Simulation summary

Formula  Symmetry  Case  Theory  Remark  Result
clean Ir(111) surface  -  C atom (bonded to 3 H and Si; one of 3 alike) of intact adsorbed SiMe3Cl, adsorbate coverage of 0.98 per nm²  r2SCAN ΔSCF on r2SCAN+rVV10 geometries  not checked against measurements; at best metastable, as a reacted form is lower  core-level C 1s binding-energy shift (relative to C bonded to 3 H and Si in gaseous SiMe3Cl, after adding the adsorbate-free surface's work function) -0.70 eV; initial-state part of the C 1s shift (relative to C bonded to 3 H and Si in gaseous SiMe3Cl, after adding the adsorbate-free surface's work function) 1.15 eV; final-state (screening) part of the C 1s shift (relative to C bonded to 3 H and Si in gaseous SiMe3Cl, after adding the adsorbate-free surface's work function) -1.85 eV
a-SiO2 surface, OH coverage 4.1 nm⁻²  -  reaction OH* + MeSO3H → O3SMe* + H2O (surface group's replacement), 1.45 nm² simulation cell  transition-state theory on HSE06-D3(BJ)//r2SCAN+rVV10  not checked against measurements; one patch of a glass that a learned potential made  log10 of the rate constant of crossing the barrier in s⁻¹ (from the adsorbed state, 400 °C) 4.4
amorphous InGaZnO4 with a low mass density of 5.24 g cm⁻³  -  O atom (bonded to 2 In and 1 Ga at 1.83 to 2.13 Å), defect-free, melt-quenched sample 4  LAK on r2SCAN geometries  such values missed their lab check; a learned potential made the glass  quadrupole coupling C_Q of ¹⁷O 4.63 MHz
amorphous mixed oxide of indium, gallium and zinc in the atomic proportions 5:1:3  -  O atom (bonded to 3 In and 1 Ga; 3.25 Å from the defect) at interstitial H (charge -1; as a hydroxyl; nearest metals Ga at 2.4 Å, Ga at 2.5 Å, In at 2.6 Å, Zn at 3.0 Å and In at 3.1 Å)  HSE06 on r2SCAN geometries  such values missed their lab check; a learned potential made the glass; it may ionize in a larger cell; metals trap two of the electrons, and in HSE06 such forms are almost never as stable as charge +1; includes a lasting rearrangement of the glass  quadrupole coupling C_Q of ¹⁷O 2.67 MHz
bare Mo(110)  -  Cl atom (in Cl4W; bonded to W, and to 3 Mo of the surface) of the adsorbed product of the step WCl5 → WCl4* + Cl*, coverage 0.89 per nm²  r2SCAN+rVV10  the product may have lower forms  bond length Cl-W 2.57 Å; shortest bond length Cl-Mo (to the surface) 2.53 Å; longest bond length Cl-Mo (to the surface) 2.87 Å; height above the adsorbate-free surface's top heavy atom 2.2 Å
conversion of surface-bound Al(CH3)2 and RuCl4 into surface-bound Al(CH3)2Cl and RuCl3 on Ru(0001)  -  -  RPBE//rev-vdW-DF2  only an estimate, as no saddle converged  activation barrier from the separately adsorbed reactants 0.67 eV
diamond cubic silicon  Fd-3m, cubic  C-Te pair (C_Si–Te_Si), +1 charge state, C_3v configuration  r2SCAN  -  mean distance from C to 3 Si neighbours (for the defect's C, 64-site cell, one k-point) 1.926 Å; net spin moment 1 μB
monoclinic HfO2 (-111) surface after fluorination (18.3 × 10¹⁴ F atoms/cm²)  -  C atom (bonded to 3 H and N; one of 4 alike) of intact adsorbed SiMe2(NMe2)2, adsorbate coverage of 0.76 per nm²  r2SCAN ΔSCF on r2SCAN+rVV10 geometries  its lab check passed, but had no case like this; the surface is metastable, as it has a lower form; a bond of the surface opens  core-level C 1s binding energy (from the vacuum level of the adsorbate-free surface, calibrated to one measured line) 292.91 eV
Co  P63/mmc  free-standing 1.27 nm diameter [2-1-10] nanowire, 30 atoms per repeat  PBEsol  a lower magnetic state may have been missed  density of states at the Fermi level 1.02 states/(eV atom)
polar orthorhombic (space group No. 29) Hf0.5Zr0.5O2 co-substituted with La (3.12% of cation sites) and Y (3.12% of cation sites) plus compensating O-site vacancies (1.56% of O sites)  -  zero pressure, one Hf15Zr15LaYO63 SQS  LDA  not checked against measurements  Hill bulk modulus 217 GPa; Hill shear modulus 106 GPa
threefold-coordinated Ge with two Si and one Ge neighbours and an unpaired dangling bond, near SiO2 on relaxed Si0.75Ge0.25(001)  -  0.9 Å into the Si0.75Ge0.25 from interface 1, total charge +1, reaction: Ge-H + H in a bond of the channel → bare Ge + H2  HISS  one path at one site in one model; the same calculation in HSE06 missed its lab check  energy of the initial state relative to the neutral dangling bond alone, H2 in the gas and a hole at the valence edge of Si0.75Ge0.25 -0.75 eV; energy of the transition state relative to the neutral dangling bond alone, H2 in the gas and a hole at the valence edge of Si0.75Ge0.25 0.60 eV; energy of the final state relative to the neutral dangling bond alone, H2 in the gas and a hole at the valence edge of Si0.75Ge0.25 0.02 eV
wurtzite GaN with Be on 12.5% of the cation sites and Si on 12.5% of the cation sites  -  stress-free, one quasi-random Ga36Be6Si6N48 cell  LDA  not checked against measurements  electromechanical coupling kt² 1.1 %
Al-terminated RuAl(100) slab with Sn substituted at one Al site 2.8 Å below the surface  -  -  BEEF-vdW on rescaled rev-vdW-DF2 geometries  the same calculation in rev-vdW-DF2 missed its lab check on pure metals  substitution energy (Sn taken from solid α-Sn, Al returned to solid Al) 1.47 eV; segregation energy (from the like site 5.8 Å deep, negative if this site is favored) 0.07 eV
amorphous mixed oxide of indium, gallium and zinc in the atomic proportions 2:2:1  -  O atom (bonded to 4 In; 3.95 Å from the defect) at interstitial H (charge +1; as a hydroxyl; nearest metals Zn at 2.4 Å, In at 2.4 Å, Zn at 2.6 Å, Ga at 2.7 Å and Zn at 2.9 Å)  HSE06 on r2SCAN geometries  such values missed their lab check; a learned potential made the glass  quadrupole coupling C_Q of ¹⁷O 2.04 MHz
splitting of Rh(C2H5)(CO)2* into co-products Rh(CO)2* and C2H5* on the (111) face of rhodium  -  -  harmonic transition-state theory on rev-vdW-DF2  this method missed its lab check on barriers  log10 of the forward rate constant in s⁻¹ (200 °C) 8.3; log10 of the forward rate constant in s⁻¹ (300 °C) 9.0; log10 of the forward rate constant in s⁻¹ (400 °C) 9.5; log10 of the backward rate constant in s⁻¹ (300 °C, per site at unit coverages) 9.4
Rh substituting for Al at the asymmetric 52.2° grain boundary (3 -4 0)/(2 -11 10) (Σ75) in CsCl-type RhAl  -  lowest arrangement found, 1.5 antisite atoms per nm²  RPBE  not checked against measurements  segregation energy from a substitutional site in bulk RhAl (negative if bound) (mean per antisite atom) -1.52 eV
(0001)-oriented wurtzite Al0.75Sc0.25N between short-circuited nitrogen-terminated ZrN(111) electrodes  -  rock-salt ZrN contacts strained to fit a film 8 cation layers thick, ordered alloy with the less common cation in zigzag chains, single polarization domain  TASK on r2SCAN+rVV10 geometries  the same calculation in HSE06 missed its lab check; an electrode reconstructed; an interface reacted  electron barrier (interface that the polarization points away from) 3.30 eV; electron barrier (interface that the polarization points toward) 2.69 eV; hole barrier (interface that the polarization points away from) 1.28 eV; hole barrier (interface that the polarization points toward) 1.88 eV
amorphous Al2O3 with 7.2×10¹⁴ OH/cm²  -  reaction O-H* + MoCp2H2 → O-MoH2(C5H5)* + CpH (MoCp2H2 = bis(cyclopentadienyl)dihydridomolybdenum), in-plane cell area 1.11 nm², pressure of the gas 10 Pa  transition-state theory on HSE06-D3(BJ)//r2SCAN+rVV10  r2SCAN+rVV10 missed its lab check on sticking probabilities; one patch of a glass that a learned potential made; the slab has a lower form  log10 of the net rate per site in s⁻¹, ignoring competing reactions (150 °C) -8.5; log10 of the net rate per site in s⁻¹, ignoring competing reactions (250 °C) -6.7; log10 of the net rate per site in s⁻¹, ignoring competing reactions (350 °C) -5.7; log10 of the net rate per site in s⁻¹, ignoring competing reactions (450 °C) -5.0
a-WO3 surface (4.1 OH nm⁻²) representing the native oxide of tungsten  -  reaction [C2H3O2]* + Ru(tmm)(CO)3 → [C2H3O2]Ru(tmm)(CO)2* + CO (Ru(tmm)(CO)3 = tricarbonyl(trimethylenemethane)ruthenium) at a full inhibitor layer of acetic acid (bound by AcOH + OH* → C2H3O2* + H2O; 3.4 per nm²), 1.46 nm² periodic slab model  optB88-vdW//r2SCAN+rVV10  not checked against measurements; one patch of a glass that a learned potential made  reaction energy (from the separated reactants to the adsorbed products) 0.58 eV; reaction energy (from the separated reactants to the separated products) 0.77 eV
indium zinc oxide (amorphous, 1 In per 1 Zn)  -  In atom (neighbours O at 2.07, 2.10, 2.13, 2.18 and 2.29 Å; nearest metal In at 3.13 Å; 2.34 Å from the defect) at an O vacancy (charge +2; the missing O was bonded to 4 In; nearest metals In at 1.8 Å, In at 2.3 Å, In at 2.7 Å, In at 2.7 Å and In at 3.4 Å)  HSE06 on r2SCAN geometries  such values missed their lab check, which had only other elements; a learned potential made the glass; the structure isn't a minimum in HSE06; includes a lasting rearrangement of the glass  quadrupole coupling C_Q of ¹¹⁵In -186 MHz; field-gradient asymmetry η 0.54
bare Cu(111)  -  reaction SiH3(nBu) → C4H11Si* + H* (by C-H scission; SiH3(nBu) = butylsilane), 0.88 nm² cell  RPBE//r2SCAN+rVV10  r2SCAN+rVV10 missed its lab check on barriers  activation barrier (from the adsorbed state) 1.45 eV; transition-state energy (relative to the separated reactants) 2.22 eV
zinc-blende InP  F-43m  vacancy of In next to a vacancy of P, charge -1, spin 1/2, about C3v symmetry, nucleus: P with 4 In at 2.53 to 2.61 Å, 2.53 Å from the atom with the most spin, mean of 6 alike  HSE06  this charge is never the stable one; the isotropic part lacks core polarization  principal ³¹P hyperfine value (smallest in size) 6.63 MHz; principal ³¹P hyperfine value (middle in size) 7.76 MHz; principal ³¹P hyperfine value (largest in size) 24.0 MHz